First-principles data

| Formula | Theory | log₁₀ of the hole density in cm⁻³ | E$_{A}$ − E$_{V}$ [eV] |
|---|---|---|---|
| gallium-doped germanium with a dopant concentration of 10^18.8 cm⁻³, grown at 900 °C under a hydrogen partial pressure of 10^−2.5 bar | r2SCAN | 18.82 | 0.00847 |